First-principles data

Formula & Space group & System & Method & Remark & Result \\
\hline
zinc-blende SiC & - & Fe_C defect, charge-neutral defect, Fe relaxed from the lattice site to an interstitial-like position next to a vacancy & r2SCAN + T-matrix and Boltzmann transport & this method missed its lab check; may not be converged in the phonon mesh & lattice thermal conductivity κL (300 K, 1e17 defects/cm³) 502 W/m-K; κL at 300 K with 1 × 10¹⁸ defects/cm³ 481 W/m-K; lattice thermal conductivity (LTC) with 1 × 10^19 defects/cm^3 at T = 300 K 372 W/m-K; κL at 300 K with 1 × 10²⁰ defects/cm³ 182 W/m-K \\
beta-Ga2O3 & - & As_O defect, 3-fold O site (2 tetrahedral Ga neighbors), q = +1, without phonon–carrier scattering, n_def = 1e20 cm⁻³, cell with b < c < a & HSE06 (partly with r2SCAN force constants) + T-matrix and Boltzmann transport & the same calculation in r2SCAN missed its lab check on dopants that give free carriers; the defect's scattering is probably a little low & lattice contribution to the thermal conductivity parallel to a at 300 K 9.72 W/m-K; lattice thermal conductivity along the b axis at 300 K 14.9 W/m-K; lattice contribution to the thermal conductivity normal to both the a and b axes at 300 K 13.0 W/m-K \\
bixbyite In2O3 & Ia-3 & Ga on In's site, S6-symmetric In site, charge +2, no free-carrier scattering, 1e20 defects/cm³ & PBEsol (partly with r2SCAN force constants) + T-matrix and Boltzmann transport & the same calculation in r2SCAN missed its lab check on dopants that give free carriers; the defect's scattering is probably a little low; rough, as an atom is too loosely held to be harmonic & lattice contribution to thermal conductivity at 300 K including boundary scattering with Lb = 20 nm 2.93 W/m-K; lattice contribution to thermal conductivity at 300 K including boundary scattering with Lb = 100 nm 4.31 W/m-K; lattice contribution to thermal conductivity at 300 K including boundary scattering with Lb = 1000 nm 6.79 W/m-K \\
m-ZrO2 & - & H_i defect, defect charge +1, excluding free-carrier scattering, n_def = 1×10²⁰ cm⁻³, cell with a < b < c & PBEsol (partly with r2SCAN force constants) + T-matrix and Boltzmann transport & the same calculation in r2SCAN missed its lab check on dopants that give free carriers; the defect's scattering is probably a little low; the host's anharmonic force constants fit less well than usual & lattice contribution to the thermal conductivity parallel to a at 300 K 10.0 W/m-K; lattice thermal conductivity along the b axis at 300 K 12.0 W/m-K; lattice contribution to the thermal conductivity normal to both the a and b axes at 300 K 8.95 W/m-K \\
cubic BAs & F-43m & Ge_As defect, -1 charge state, 1 × 10²⁰ defects per cm³, excluding phonon scattering by free carriers & r2SCAN + T-matrix and Boltzmann transport & this method missed its lab check on dopants that give free carriers; the change in the bonds probably reaches beyond the atoms calculated & lattice contribution to thermal conductivity at 300 K including boundary scattering with Lb = 20 nm 24.3 W/m-K; lattice contribution to thermal conductivity at 300 K including boundary scattering with Lb = 100 nm 104 W/m-K; lattice contribution to thermal conductivity at 300 K including boundary scattering with Lb = 1000 nm 465 W/m-K \\
C & Fd-3m & Zn_C defect, q = +1, S = 3/2, without phonon–carrier scattering, n_def = 1×10²⁰ cm⁻³ & HSE06 (partly with r2SCAN force constants) + T-matrix and Boltzmann transport & the same calculation in r2SCAN missed its lab check on dopants that give free carriers; leaves out scattering by the defect's spin or reorientation; from a small supercell, whose images affect the defect strongly & lattice thermal conductivity at 300 K with defect scattering from the mass difference only 694 W/m-K; κL (300 K, defect IFC perturbation only) 937 W/m-K \\
zinc-blende GaAs & F-43m & interstitial B, charge +1, no free-carrier scattering & r2SCAN + T-matrix and Boltzmann transport & this method missed its lab check on dopants that give free carriers; the defect's scattering is probably a little low & lattice thermal conductivity κL (300 K, 1e17 defects/cm³) 42.5 W/m-K; κL at 300 K with 1 × 10¹⁸ defects/cm³ 41.8 W/m-K; lattice thermal conductivity (LTC) with 1 × 10^19 defects/cm^3 at T = 300 K 36.6 W/m-K; κL at 300 K with 1 × 10²⁰ defects/cm³ 21.7 W/m-K; lattice thermal conductivity (LTC) with 1 × 10^21 defects/cm^3 at T = 300 K 9.08 W/m-K \\
alpha-Al2O3 & - & Si_O defect, 1E20 defects/cm3 of charge +4, Si shifted off its lattice site (interstitial-like, adjacent vacancy), no phonon scattering by carriers, direction-averaged & r2SCAN + T-matrix and Boltzmann transport & this method missed its lab check on dopants that give free carriers; the defect's scattering is probably a little low & κL (300 K, defect IFC perturbation only) 25.7 W/m-K \\
wurtzite GaN & P63mc & Pt_Ga defect, neutral charge state, spin moment 3 μB, orientationally averaged & r2SCAN + T-matrix and Boltzmann transport & this method missed its lab check; leaves out scattering by the defect's spin or reorientation & lattice thermal conductivity κL (300 K, 1e17 defects/cm³) 238 W/m-K; κL at 300 K with 1 × 10¹⁸ defects/cm³ 226 W/m-K; lattice thermal conductivity (LTC) with 1 × 10^19 defects/cm^3 at T = 300 K 184 W/m-K; κL at 300 K with 1 × 10²⁰ defects/cm³ 93.4 W/m-K; lattice thermal conductivity (LTC) with 1 × 10^21 defects/cm^3 at T = 300 K 28.3 W/m-K \\
rock-salt MgO & - & Bi_Mg defect, +1 charge state, 1 × 10²⁰ defects per cm³, excluding phonon scattering by free carriers & r2SCAN + T-matrix and Boltzmann transport & this method missed its lab check on dopants that give free carriers & lattice thermal conductivity at 300 K with defect scattering from the mass difference only 41.3 W/m-K \\
wurtzite InN & P63mc & P_In defect, +2 charge state, excluding phonon scattering by free carriers, isotropic average & PBEsol (partly with r2SCAN force constants) + T-matrix and Boltzmann transport & the same calculation in r2SCAN missed its lab check on dopants that give free carriers; the defect's scattering is probably a little low; the host's gap nearly or wholly closes in this functional & lattice thermal conductivity κL (300 K, 1e17 defects/cm³) 112 W/m-K; κL at 300 K with 1 × 10¹⁸ defects/cm³ 109 W/m-K; lattice thermal conductivity (LTC) with 1 × 10^19 defects/cm^3 at T = 300 K 92.6 W/m-K; κL at 300 K with 1 × 10²⁰ defects/cm³ 53.9 W/m-K; lattice thermal conductivity (LTC) with 1 × 10^21 defects/cm^3 at T = 300 K 21.3 W/m-K \\
zinc-blende BP & F-43m & vacancy on P's site, charge +1, no free-carrier scattering, 1e20 defects/cm³ & r2SCAN + T-matrix and Boltzmann transport & this method missed its lab check on dopants that give free carriers; a lower structure may have been missed; this charge state may not be the stable one & lattice contribution to thermal conductivity at 300 K including boundary scattering with Lb = 20 nm 23.5 W/m-K; lattice contribution to thermal conductivity at 300 K including boundary scattering with Lb = 100 nm 46.6 W/m-K; lattice contribution to thermal conductivity at 300 K including boundary scattering with Lb = 1000 nm 79.7 W/m-K \\
diamond-cubic Ge & - & Si_i defect, uncharged & HSE06 (partly with r2SCAN force constants) + T-matrix and Boltzmann transport & the same calculation in r2SCAN missed its lab check; from a small supercell, whose images affect the defect strongly & lattice thermal conductivity κL (300 K, 1e17 defects/cm³) 66.4 W/m-K; κL at 300 K with 1 × 10¹⁸ defects/cm³ 65.5 W/m-K; lattice thermal conductivity (LTC) with 1 × 10^19 defects/cm^3 at T = 300 K 58.7 W/m-K; κL at 300 K with 1 × 10²⁰ defects/cm³ 37.4 W/m-K; lattice thermal conductivity (LTC) with 1 × 10^21 defects/cm^3 at T = 300 K 15.3 W/m-K \\
ZnInGaO4 & R3m & Pt_In defect, ordered approximant, 1e20 defects/cc, each with charge +1, excl. free-carrier scattering, directional avg. & PBEsol (partly with r2SCAN force constants) + T-matrix and Boltzmann transport & the same calculation in r2SCAN missed its lab check on dopants that give free carriers; the real, disordered material conducts heat much less well & lattice thermal conductivity at 300 K with defect scattering from the mass difference only 21.0 W/m-K \\
c-BN & - & In_B defect, electrically neutral, 1x10^20 defects/cc & PBEsol (partly with r2SCAN force constants) + T-matrix and Boltzmann transport & the same calculation in r2SCAN missed its lab check; from a small supercell, whose images affect the defect strongly & lattice contribution to thermal conductivity at 300 K including boundary scattering with Lb = 20 nm 57.3 W/m-K; lattice contribution to thermal conductivity at 300 K including boundary scattering with Lb = 100 nm 138 W/m-K; lattice contribution to thermal conductivity at 300 K including boundary scattering with Lb = 1000 nm 226 W/m-K \\
B3 AlAs & - & B_As defect, -2 charge state, excluding phonon scattering by free carriers & r2SCAN + T-matrix and Boltzmann transport & this method missed its lab check on dopants that give free carriers; the defect's scattering is probably a little low & lattice thermal conductivity κL (300 K, 1e17 defects/cm³) 100 W/m-K; κL at 300 K with 1 × 10¹⁸ defects/cm³ 98.7 W/m-K; lattice thermal conductivity (LTC) with 1 × 10^19 defects/cm^3 at T = 300 K 86.6 W/m-K; κL at 300 K with 1 × 10²⁰ defects/cm³ 50.9 W/m-K; lattice thermal conductivity (LTC) with 1 × 10^21 defects/cm^3 at T = 300 K 19.4 W/m-K \\
cubic InAs & F-43m & H_i defect, +1 charge state, 1 × 10²⁰ defects per cm³, excluding phonon scattering by free carriers & HSE06 (partly with r2SCAN force constants) + T-matrix and Boltzmann transport & the same calculation in r2SCAN missed its lab check on dopants that give free carriers; the defect's scattering is probably a little low; rough, as an atom is too loosely held to be harmonic & κL (300 K, massless defect, IFC perturbation only) 13.6 W/m-K \\
cubic AlP & - & Ge_Al defect, +1 charge state, 1 × 10²⁰ defects per cm³, excluding phonon scattering by free carriers & PBEsol (partly with r2SCAN force constants) + T-matrix and Boltzmann transport & the same calculation in r2SCAN missed its lab check on dopants that give free carriers & lattice thermal conductivity at 300 K with defect scattering from the mass difference only 52.2 W/m-K \\
beta-Si3N4 & - & C_N defect, N Wyckoff position 2c (on the triad axis), defect charge: 0, unpaired electrons: 1, mean over directions & r2SCAN + T-matrix and Boltzmann transport & this method missed its lab check; leaves out scattering by the defect's spin or reorientation; this method makes the pure crystal's conductivity far too high & lattice thermal conductivity κL (300 K, 1e17 defects/cm³) 205 W/m-K; κL at 300 K with 1 × 10¹⁸ defects/cm³ 205 W/m-K; lattice thermal conductivity (LTC) with 1 × 10^19 defects/cm^3 at T = 300 K 202 W/m-K; κL at 300 K with 1 × 10²⁰ defects/cm³ 180 W/m-K; lattice thermal conductivity (LTC) with 1 × 10^21 defects/cm^3 at T = 300 K 110 W/m-K \\
cubic GaSb & - & P_Ga defect, electrically neutral, 1x10^20 defects/cc & PBEsol (partly with r2SCAN force constants) + T-matrix and Boltzmann transport & the same calculation in r2SCAN missed its lab check; rough, as its electronic state depends on the k-points; the host's gap nearly or wholly closes in this functional; the force constants are rough & lattice contribution to thermal conductivity at 300 K including boundary scattering with Lb = 20 nm 3.09 W/m-K; lattice contribution to thermal conductivity at 300 K including boundary scattering with Lb = 100 nm 5.32 W/m-K; lattice contribution to thermal conductivity at 300 K including boundary scattering with Lb = 1000 nm 7.79 W/m-K \\
ZB InP & - & Bi_In defect, electrically neutral, 1x10^20 defects/cc & PBEsol (partly with r2SCAN force constants) + T-matrix and Boltzmann transport & the same calculation in r2SCAN missed its lab check; from a small supercell, whose images affect the defect strongly & lattice contribution to thermal conductivity at 300 K including boundary scattering with Lb = 20 nm 3.33 W/m-K; lattice contribution to thermal conductivity at 300 K including boundary scattering with Lb = 100 nm 6.43 W/m-K; lattice contribution to thermal conductivity at 300 K including boundary scattering with Lb = 1000 nm 10.6 W/m-K \\
w-AlN & - & Se_N defect, q = -1, defect density 1×10²⁰ cm⁻³, without phonon-carrier scattering, orientational average & r2SCAN + T-matrix and Boltzmann transport & this method missed its lab check on dopants that give free carriers & lattice thermal conductivity at 300 K with defect scattering from the mass difference only 161 W/m-K \\